compound & system & theory & remark & hole barrier (interface that the polarization points toward) [eV] \\
\hline
ferroelectric Pca2_1 ZrO$_{2}$(001) film sandwiched between Pt(111) electrodes under short-circuit conditions & MFM stack with abrupt interfaces, single-domain FE of 8 cation layers, FCC platinum strained to the FE lattice, P counted from nonpolar cubic fluorite & PBEsol with a finer k-mesh on r²SCAN+rVV10 geometries & the same calculation in HSE06 missed its lab check; the electrode is strained by up to 5.3%; an electrode reconstructed & 1.25 \\